Relaxed structures from a DFT study of randomly placed Ag atoms on Ta sites in Ta (Im-3m); 12.0 per 100 lattice sites

They can include metastable forms, forms that only their symmetry keeps from distorting, and reference structures, such as a clean host or a free molecule. Many lattices were held, and may come from another functional. Learned potentials proposed many of the starting structures, and made any amorphous part.

A periodic cell (24 Ag and 176 Ta atoms), relaxed in PBEsol with the lattice free:
200
Lattice="-3.2377 -6.5058 -13.1552 3.2335 -13.0043 6.5748 -14.6503 -1.6368 4.9582" pbc="T T T"
Ta -4.841 -8.108 -11.487
Ta -6.503 -9.755 -9.863
Ta -3.251 -9.755 -9.884
Ta -6.476 -6.486 -9.875
Ta -3.301 -6.516 -9.857
Ta -1.643 -11.413 -8.274
Ta -11.455 -8.135 -8.265
Ta -8.119 -8.096 -8.26
Ag -1.589 -14.648 -8.221
Ta -8.099 -11.398 -8.229
Ta -4.874 -11.393 -8.217
Ta -14.623 -8.172 -8.194
Ta -4.887 -8.107 -8.166
Ag -1.648 -8.131 -8.204
Ta -4.845 -4.846 -8.206
Ta -9.774 -13.002 -6.611
Ta -13.017 -9.784 -6.562
Ta -6.487 -9.763 -6.567
Ta -3.24 -9.817 -6.554
Ta -16.262 -9.739 -6.552
Ag -9.753 -9.725 -6.587
Ta -13.038 -6.506 -6.561
Ta -9.754 -6.519 -6.573
Ta -6.497 -6.508 -6.584
Ta -3.264 -6.505 -6.554
Ta -6.572 -16.3 -6.541
Ta -3.224 -16.308 -6.536
Ag -13.03 -12.978 -6.491
Ta -6.531 -12.986 -6.548
Ta -3.228 -12.977 -6.539
Ta -1.642 -14.68 -4.965
Ta -8.14 -14.592 -4.955
Ta -1.627 -11.348 -4.951
Ta -4.884 -8.174 -4.969
Ta -1.568 -8.209 -4.956
Ta -8.101 -4.922 -4.953
Ta -8.155 -17.883 -4.923
Ta -4.957 -17.889 -4.938
Ta -1.607 -17.855 -4.942
Ta -14.632 -14.677 -4.927
Ta -11.368 -14.618 -4.881
Ta -4.876 -14.636 -4.945
Ta -14.654 -11.384 -4.885
Ta -11.343 -11.404 -4.905
Ta -8.14 -11.414 -4.914
Ta -4.864 -11.391 -4.917
Ta -14.551 -8.203 -4.9
Ta -11.43 -8.136 -4.885
Ta -8.103 -8.093 -4.896
Ta -4.926 -4.839 -4.939
Ta -1.641 -4.842 -4.906
Ta -9.812 -19.496 -3.283
Ta -6.546 -19.505 -3.279
Ta -12.964 -16.305 -3.332
Ta -3.257 -16.258 -3.302
Ta -6.52 -16.246 -3.306
Ta -0.051 -16.196 -3.258
Ta -13.004 -13.003 -3.294
Ta -9.763 -13.039 -3.261
Ta -6.506 -13.02 -3.272
Ta -3.225 -13.032 -3.326
Ag -0.018 -13.014 -3.299
Ta -12.991 -9.822 -3.293
Ta -9.748 -9.756 -3.254
Ta -6.496 -9.765 -3.275
Ta -3.222 -9.751 -3.271
Ta -0.02 -9.762 -3.301
Ta -12.987 -6.487 -3.317
Ta -9.767 -6.516 -3.297
Ta -6.495 -6.528 -3.276
Ag -3.255 -6.55 -3.347
Ta -6.489 -3.285 -3.278
Ta -3.264 -3.264 -3.27
Ag -9.731 -16.244 -3.173
Ta -16.303 -6.489 -3.248
Ag -14.615 -14.66 -1.665
Ta -14.668 -11.505 -1.688
Ta -11.382 -11.431 -1.719
Ag -14.649 -8.14 -1.671
Ta -11.357 -8.113 -1.687
Ta -14.635 -21.099 -1.58
Ta -14.613 -17.923 -1.615
Ta -11.445 -17.897 -1.634
Ta -8.146 -17.936 -1.59
Ta -4.909 -17.899 -1.644
Ta -11.453 -14.634 -1.586
Ta -8.104 -14.598 -1.561
Ta -4.876 -14.628 -1.604
Ta -1.673 -14.649 -1.6
Ta -8.151 -11.411 -1.629
Ta -4.835 -11.361 -1.625
Ta -1.621 -11.328 -1.604
Ta -4.9 -8.153 -1.622
Ta -1.597 -8.185 -1.636
Ta -8.105 -8.129 -1.611
Ta -14.662 -4.907 -1.629
Ta -11.435 -4.94 -1.608
Ta -8.087 -4.9 -1.58
Ta -4.882 -4.885 -1.641
Ta -1.592 -4.938 -1.638
Ag -1.602 -1.629 -1.637
Ag -13.055 -9.803 -0.102
Ta -12.993 -16.315 0.01
Ta -9.81 -16.265 0.048
Ta -6.542 -16.255 -0.003
Ta -0.012 -16.266 0.013
Ta -3.287 -16.246 0.016
Ta -13.001 -12.995 0.032
Ta -9.816 -13.004 0.028
Ta -6.518 -12.996 0.031
Ta -3.233 -13.005 0.005
Ta -9.789 -9.758 0.025
Ta -6.503 -9.76 0.011
Ta -3.232 -9.761 0.032
Ta -13.021 -6.565 0.03
Ta -9.8 -6.522 -0.01
Ta -6.497 -6.521 0.027
Ta -9.778 -3.295 0
Ta -3.255 -3.263 0.013
Ta 0.054 -3.259 0.041
Ta -6.495 -3.246 -0.012
Ag -13.009 -19.52 0.149
Ag -0.004 -13 0.06
Ta -0.007 -9.766 0.08
Ag -3.234 -6.532 0.069
Ta 0.004 -6.469 0.101
Ta -8.184 -17.929 1.596
Ta -8.149 -14.624 1.638
Ta -4.878 -14.618 1.64
Ta -11.436 -8.184 1.605
Ta -8.159 -8.137 1.618
Ta -14.633 -4.97 1.643
Ta -11.468 -4.841 1.596
Ta -8.138 -4.837 1.615
Ta -4.893 -4.802 1.641
Ta -4.893 -1.635 1.643
Ta -11.385 -17.875 1.719
Ta -1.628 -14.688 1.677
Ta 1.615 -14.677 1.663
Ta -11.442 -14.608 1.665
Ta -11.418 -11.374 1.67
Ta -8.171 -11.368 1.705
Ta -4.923 -11.373 1.67
Ta 1.62 -11.384 1.721
Ta -1.644 -11.326 1.696
Ta -4.881 -8.207 1.665
Ta -1.584 -8.174 1.704
Ta -14.653 -8.147 1.687
Ta -1.647 -4.838 1.672
Ta -8.141 -1.675 1.67
Ag -9.88 -6.472 3.177
Ag -6.472 -6.497 3.245
Ta -13.026 -16.281 3.322
Ta -9.827 -16.269 3.315
Ag -6.539 -16.313 3.29
Ta -13.016 -13 3.301
Ta -9.796 -13.045 3.272
Ta -6.536 -13.021 3.326
Ag -3.25 -13 3.32
Ta -0.016 -12.952 3.323
Ta 0.031 -9.79 3.295
Ta -9.785 -9.697 3.277
Ta -6.53 -9.726 3.319
Ta -3.314 -9.747 3.309
Ta -13.043 -6.562 3.31
Ta -3.271 -6.464 3.259
Ta -0.01 -6.433 3.282
Ta -9.779 -3.286 3.304
Ta -6.538 -3.254 3.294
Ta -13.048 -3.247 3.302
Ag -13.047 -9.776 3.403
Ta -4.891 -14.667 4.942
Ta -8.185 -14.635 4.931
Ta 1.661 -11.361 4.926
Ta -8.139 -11.347 4.891
Ta -8.247 -8.065 4.871
Ta -4.86 -8.081 4.901
Ta -8.191 -4.905 4.906
Ta -11.449 -4.845 4.941
Ta -1.634 -14.68 4.951
Ta -11.425 -14.608 4.962
Ag -11.368 -11.36 4.989
Ta -4.916 -11.376 4.965
Ta -1.631 -11.346 4.973
Ta -11.375 -8.127 4.984
Ag -1.673 -8.129 4.957
Ag -6.534 -9.644 6.485
Ta -9.826 -16.254 6.574
Ag -6.538 -13.088 6.587
Ta -9.722 -13.025 6.569
Ta -3.279 -12.997 6.574
Ta -0.004 -12.943 6.599
Ta -13.047 -9.732 6.647
Ta -9.699 -9.694 6.62
Ta -12.996 -6.527 6.606
Ta -8.16 -14.73 8.237
Ta -11.403 -14.62 8.19
Ta -11.294 -11.382 8.176
Ta -8.111 -11.329 8.156
Ag -9.752 -13.032 9.809

A periodic cell (24 Ag and 176 Ta atoms), relaxed in PBEsol with the lattice free:
200
Lattice="-0.0122 -6.5113 -13.0641 -13.0832 -6.5053 3.2507 -6.5633 13.0335 -6.5433" pbc="T T T"
Ag -8.191 4.87 -17.999
Ta -13.153 0.068 -16.357
Ta -9.871 3.217 -16.355
Ta -9.806 0.046 -16.319
Ta -6.566 0.008 -16.338
Ta -13.129 3.293 -16.336
Ta -6.539 3.263 -16.294
Ta -6.54 6.53 -16.313
Ta -18.024 -1.593 -14.756
Ta -14.694 -1.577 -14.754
Ta -11.516 1.596 -14.752
Ta -11.488 4.902 -14.779
Ta -11.456 -1.588 -14.683
Ta -4.909 -1.626 -14.666
Ta -18.054 1.569 -14.67
Ta -14.724 1.624 -14.662
Ta -8.153 1.638 -14.734
Ta -4.944 1.586 -14.67
Ta -8.203 4.902 -14.741
Ta -8.217 -1.614 -14.642
Ta -13.153 -6.492 -13.072
Ta -9.828 -6.521 -13.054
Ag -16.345 -3.262 -13.106
Ta -13.093 -3.254 -13.061
Ta -9.801 -3.281 -13.059
Ta -16.381 -0.001 -13.07
Ta -13.112 0.013 -13.074
Ta -9.844 -0.014 -13.075
Ta -6.557 -0.014 -13.063
Ta -3.305 -0.017 -13.077
Ag -9.848 3.247 -13.083
Ta -16.387 3.293 -13.064
Ta -6.514 3.263 -13.086
Ta -9.801 6.489 -13.063
Ta -6.542 -3.283 -13.031
Ta -3.288 -3.258 -13.017
Ta -13.12 3.297 -13.047
Ag -6.556 6.53 -13.048
Ta -14.726 -8.14 -11.466
Ta -11.475 -8.119 -11.454
Ta -11.507 -4.955 -11.474
Ta -8.175 -1.635 -11.463
Ta -17.993 1.664 -11.485
Ta -8.216 -8.109 -11.446
Ta -4.927 -8.15 -11.424
Ta -14.713 -4.891 -11.422
Ta -8.195 -4.9 -11.405
Ta -4.846 -4.904 -11.443
Ta -1.656 -4.892 -11.407
Ta -18.004 -1.625 -11.449
Ta -14.704 -1.589 -11.416
Ta -11.529 -1.585 -11.446
Ta -4.891 -1.626 -11.442
Ta -1.647 -1.627 -11.408
Ta -14.745 1.645 -11.447
Ta -11.472 1.617 -11.428
Ta -8.179 1.567 -11.432
Ta -4.934 1.626 -11.431
Ta -14.73 4.92 -11.427
Ta -11.483 4.935 -11.424
Ta -8.193 4.866 -11.361
Ta -4.893 4.858 -11.4
Ta -8.216 8.171 -11.44
Ta -9.786 6.538 -9.873
Ta -13.112 6.554 -9.87
Ta -13.1 -9.766 -9.801
Ta -13.064 -6.563 -9.826
Ta -9.811 -6.505 -9.826
Ta -6.577 -6.509 -9.829
Ta -3.277 -6.508 -9.815
Ag -9.928 -3.251 -9.824
Ag -6.505 -3.275 -9.782
Ta -16.389 -3.217 -9.802
Ta -13.154 -3.238 -9.845
Ta -3.29 -3.217 -9.801
Ta -16.38 0.044 -9.836
Ta -9.823 -0.011 -9.791
Ta -6.586 -0.036 -9.821
Ta -3.334 -0.029 -9.783
Ta -13.068 0.075 -9.811
Ta -19.627 3.242 -9.775
Ta -16.426 3.227 -9.837
Ta -9.784 3.24 -9.824
Ta -6.539 3.231 -9.839
Ta -3.286 3.236 -9.789
Ta -13.083 3.256 -9.806
Ta -6.563 6.521 -9.782
Ta -6.549 9.793 -9.823
Ag -9.826 -9.775 -9.725
Ta -8.141 -8.061 -8.16
Ag -14.735 -4.95 -8.201
Ta -11.505 -4.902 -8.185
Ta -1.677 -4.882 -8.206
Ta -8.23 -1.648 -8.168
Ag -14.727 -1.517 -8.156
Ta -8.227 1.639 -8.22
Ta -4.925 1.604 -8.183
Ta -14.752 1.675 -8.184
Ta -11.453 1.68 -8.18
Ta -8.163 4.845 -8.21
Ta -18.025 4.917 -8.199
Ag -14.83 4.918 -8.211
Ag -11.399 4.917 -8.21
Ta -4.922 4.87 -8.168
Ta -4.944 8.14 -8.153
Ta -11.504 8.151 -8.191
Ta -8.198 8.18 -8.203
Ta -11.494 -8.11 -8.134
Ta -8.194 -4.88 -8.113
Ag -4.91 -4.936 -8.149
Ta -11.502 -1.596 -8.141
Ag -5.002 -1.615 -8.121
Ag -1.557 -1.644 -8.139
Ta -17.96 1.666 -8.145
Ta -13.074 -9.804 -6.561
Ta -9.873 -3.263 -6.592
Ta -6.598 -3.276 -6.557
Ta -9.88 0.027 -6.565
Ta -3.299 3.219 -6.567
Ta -13.113 3.25 -6.563
Ta -13.103 6.549 -6.588
Ta -16.424 6.578 -6.55
Ta -6.538 9.734 -6.564
Ta -9.893 9.769 -6.609
Ta -13.072 -6.535 -6.549
Ta -9.841 -6.501 -6.534
Ta -6.572 -6.519 -6.489
Ta -13.077 -3.237 -6.547
Ta -3.292 -3.245 -6.487
Ag -6.609 0.01 -6.531
Ta -3.268 0.006 -6.546
Ta -16.41 0.061 -6.516
Ta -13.081 0.128 -6.503
Ta -9.785 3.243 -6.516
Ta -6.595 3.25 -6.525
Ta -16.387 3.26 -6.524
Ag -9.823 6.537 -6.532
Ta -6.577 6.507 -6.514
Ta -14.751 -4.902 -4.955
Ta -11.519 -4.898 -5.003
Ta -4.883 -4.904 -4.963
Ta -11.489 -1.597 -4.967
Ta -14.72 8.166 -4.985
Ta -11.426 -8.148 -4.901
Ta -8.208 -4.853 -4.941
Ta -14.734 -1.609 -4.931
Ag -8.203 -1.634 -4.912
Ta -4.886 -1.611 -4.948
Ta -1.659 -1.628 -4.922
Ta -8.213 1.648 -4.895
Ta -4.862 1.608 -4.874
Ta -14.748 1.678 -4.911
Ta -11.423 1.663 -4.903
Ta -18.017 4.933 -4.916
Ag -11.462 4.912 -4.869
Ta -8.187 4.881 -4.899
Ta -4.902 4.911 -4.933
Ta -14.738 4.957 -4.937
Ta -4.949 8.117 -4.934
Ta -11.519 8.218 -4.889
Ta -8.153 8.156 -4.861
Ta -13.137 -3.275 -3.378
Ta -13.034 -6.452 -3.284
Ta -9.859 -6.455 -3.317
Ta -3.283 -3.265 -3.297
Ag -9.873 -3.242 -3.318
Ag -6.502 -3.237 -3.321
Ta -16.341 0.007 -3.292
Ta -13.099 0.038 -3.34
Ta -6.527 0.017 -3.279
Ta -3.285 -0.008 -3.284
Ta -9.796 0.085 -3.275
Ta -16.367 3.273 -3.295
Ta -13.135 3.266 -3.265
Ta -3.241 3.256 -3.269
Ta -16.374 6.535 -3.302
Ta -3.272 6.494 -3.266
Ta -9.8 3.255 -3.23
Ag -6.541 3.259 -3.248
Ta -14.702 -4.871 -1.654
Ta -11.46 -4.865 -1.666
Ta -8.158 -4.903 -1.662
Ag -11.479 -1.599 -1.688
Ta -8.178 -1.584 -1.727
Ta -14.687 1.591 -1.687
Ta -14.746 -1.637 -1.647
Ta -4.89 -1.589 -1.649
Ta -1.666 -1.65 -1.635
Ta -8.208 1.573 -1.61
Ta -4.851 1.644 -1.635
Ta -1.638 1.617 -1.621
Ta -11.443 1.659 -1.623
Ag -9.835 -3.224 -0.066
Ta -6.577 -3.239 -0.059
Ta -13.096 -6.508 -0.017
Ta -13.094 -3.274 -0.005
Ag -6.533 0.005 -0.01
Ta -3.251 0.02 -0.023
Ta -11.483 -4.87 1.608
Ta -13.046 -6.473 3.22

A periodic cell (24 Ag and 176 Ta atoms), relaxed in PBEsol with the lattice free:
200
Lattice="0.0026 -6.532 13.0601 -0.0036 -13.0916 -6.5437 16.3033 0.0023 0.0044" pbc="T T T"
Ag 8.151 -11.463 -4.89
Ta 11.453 -11.492 -4.864
Ta 1.601 -11.415 -4.933
Ta 4.832 -11.425 -4.889
Ta 14.703 -11.448 -4.914
Ta 3.217 -13.089 -3.302
Ta 6.488 -13.129 -3.266
Ta 13.034 -13.094 -3.271
Ta 3.235 -9.814 -3.302
Ta 9.818 -9.803 -3.287
Ta 16.265 -9.811 -3.255
Ta 9.758 -6.579 -3.277
Ta 9.78 -13.132 -3.228
Ag 16.285 -13.095 -3.238
Ta 6.495 -9.806 -3.228
Ta 13.047 -9.833 -3.248
Ta 3.26 -6.579 -3.203
Ta 16.274 -6.553 -3.21
Ta 4.856 -14.716 -1.66
Ta 8.132 -14.716 -1.681
Ta 4.848 -11.435 -1.679
Ta 11.408 -8.181 -1.664
Ta 8.159 -4.892 -1.656
Ta 11.399 -4.889 -1.676
Ta 14.642 -14.754 -1.576
Ta 1.622 -14.733 -1.6
Ta 11.372 -14.747 -1.639
Ta 8.153 -11.465 -1.627
Ta 11.418 -11.495 -1.64
Ta 1.646 -11.437 -1.631
Ta 14.633 -11.434 -1.571
Ta 1.605 -8.197 -1.648
Ta 4.887 -8.17 -1.606
Ta 8.162 -8.196 -1.65
Ta 14.65 -8.195 -1.625
Ta 1.63 -4.941 -1.611
Ta 4.919 -4.935 -1.588
Ta 14.685 -4.908 -1.63
Ta 6.459 -13.036 -0.072
Ta 0.012 -16.371 0.018
Ta 3.289 -16.35 0.026
Ta 3.245 -13.06 -0.015
Ta 9.804 -13.114 -0.032
Ta 13.009 -13.116 0.01
Ta 9.785 -9.861 -0.026
Ta 0.023 -9.844 -0.001
Ta 3.238 -9.801 0.048
Ta 6.523 -9.834 -0.014
Ta 13.003 -9.838 0.017
Ta 6.55 -6.556 0.003
Ta -0.001 -6.518 -0.001
Ta 3.231 -6.537 0.011
Ta 9.816 -6.549 0.006
Ta 12.992 -6.538 -0.045
Ta 3.271 -3.297 -0.013
Ta 13.053 -3.305 -0.01
Ta 16.283 -3.29 0.019
Ta 6.499 -3.233 -0.009
Ta 9.781 -3.214 -0.041
Ta 16.287 -13.093 0.055
Ta 1.651 -14.692 1.628
Ta 4.884 -14.661 1.591
Ag 8.113 -14.685 1.574
Ta 14.675 -14.746 1.555
Ta 4.873 -11.451 1.642
Ta 11.42 -11.466 1.64
Ta 14.734 -11.521 1.62
Ta 1.629 -11.442 1.644
Ta 4.906 -8.172 1.637
Ta 8.171 -8.177 1.64
Ta 11.403 -8.24 1.602
Ag 14.675 -8.185 1.614
Ta 1.608 -4.879 1.639
Ta 4.907 -4.887 1.619
Ta 8.161 -4.907 1.595
Ta 11.37 -4.89 1.592
Ta 14.653 -4.895 1.634
Ta 1.61 -1.7 1.626
Ta 14.667 -1.671 1.647
Ta 4.872 -1.63 1.617
Ta 8.139 -1.621 1.588
Ta 11.429 -1.626 1.627
Ta 11.358 -14.767 1.678
Ta 8.14 -11.485 1.663
Ta 1.617 -8.167 1.668
Ag 6.541 -16.305 3.237
Ag 16.274 -16.342 3.248
Ta 9.78 -9.904 3.236
Ta 13.113 -9.89 3.248
Ta 9.76 -6.556 3.195
Ag 13.039 -6.578 3.231
Ta 3.28 -6.483 3.225
Ta 6.533 -3.248 3.245
Ta 3.299 -16.259 3.255
Ta 9.773 -16.311 3.287
Ta 13.055 -16.326 3.295
Ta 0.014 -13.139 3.26
Ta 3.3 -13.12 3.259
Ta 6.475 -13.051 3.297
Ag 13.07 -13.111 3.272
Ta 9.763 -13.029 3.275
Ta 0.01 -9.853 3.306
Ta 3.274 -9.795 3.252
Ta 6.521 -9.81 3.259
Ta 0.024 -6.51 3.258
Ta 6.506 -6.534 3.27
Ta 9.791 -3.283 3.264
Ta 13.022 -3.298 3.275
Ta 16.26 -3.301 3.279
Ta 3.236 -3.248 3.255
Ta 11.356 -14.752 4.818
Ag 11.42 -8.224 4.832
Ta 14.717 -8.207 4.849
Ta 11.375 -4.954 4.842
Ta 14.694 -18.057 4.859
Ta 4.896 -17.954 4.882
Ta 11.429 -17.975 4.871
Ag 1.61 -17.924 4.87
Ta 8.189 -17.925 4.929
Ta 1.62 -14.722 4.892
Ta 4.864 -14.693 4.903
Ag 14.685 -14.727 4.909
Ag 1.676 -11.503 4.876
Ta 14.738 -11.461 4.93
Ta 4.892 -11.408 4.906
Ta 8.126 -11.439 4.888
Ta 11.418 -11.442 4.898
Ta 4.873 -8.157 4.904
Ta 8.162 -8.185 4.878
Ag 1.652 -8.076 4.917
Ta 4.867 -4.899 4.893
Ta 8.177 -4.904 4.902
Ta 14.728 -4.928 4.914
Ta 1.616 -4.84 4.925
Ag 8.131 -14.7 4.962
Ta 6.515 -19.577 6.46
Ta 9.852 -19.612 6.511
Ta 16.284 -19.599 6.511
Ta 9.836 -16.404 6.508
Ta 3.268 -16.299 6.516
Ag 13.052 -16.346 6.508
Ta 13.053 -13.061 6.515
Ta 0.012 -9.786 6.543
Ta 3.287 -9.789 6.527
Ta 6.469 -9.809 6.525
Ta 9.748 -9.774 6.542
Ta 13.128 -9.845 6.481
Ta 13.076 -6.603 6.476
Ta 6.569 -6.495 6.526
Ta 9.788 -6.516 6.475
Ta 6.494 -3.26 6.476
Ta 9.739 -3.312 6.497
Ag 12.975 -3.316 6.518
Ta 6.413 -16.342 6.558
Ta 16.294 -16.317 6.584
Ta 0.061 -13.075 6.571
Ag 3.259 -13.06 6.591
Ta 6.483 -13.053 6.57
Ag 9.764 -13.053 6.569
Ta 3.289 -6.512 6.58
Ta 16.254 -6.494 6.565
Ta 14.685 -11.476 8.134
Ta 11.417 -11.404 8.149
Ta 8.15 -8.184 8.097
Ta 11.469 -8.198 8.106
Ta 14.686 -8.162 8.129
Ta 8.177 -4.871 8.107
Ta 1.577 -14.745 8.179
Ta 4.919 -14.721 8.193
Ta 8.115 -14.742 8.17
Ta 11.406 -14.728 8.174
Ta 14.688 -14.67 8.173
Ag 1.67 -11.429 8.232
Ta 4.921 -11.404 8.205
Ta 8.076 -11.385 8.198
Ta 1.653 -8.127 8.158
Ta 4.939 -8.117 8.154
Ta 1.675 -4.916 8.193
Ta 4.908 -4.883 8.165
Ag 11.43 -4.917 8.191
Ta 14.62 -4.926 8.168
Ta 9.82 -9.805 9.735
Ta 16.292 -6.559 9.728
Ta 6.499 -13.078 9.777
Ta 13.043 -13.083 9.754
Ag 3.28 -9.791 9.819
Ta 6.537 -9.779 9.795
Ta 13.073 -9.78 9.769
Ta 16.27 -9.808 9.764
Ag 9.79 -6.553 9.78
Ta 3.28 -6.489 9.763
Ta 6.555 -6.47 9.79
Ta 13.095 -6.548 9.803
Ag 1.627 -8.202 11.409
Ta 11.464 -8.187 11.439
Ta 14.695 -8.151 11.445
Ta 4.961 -8.128 11.376
Ta 8.139 -8.14 11.425
Ag 3.238 -6.539 13.018
Ta 13.081 -6.54 13.049
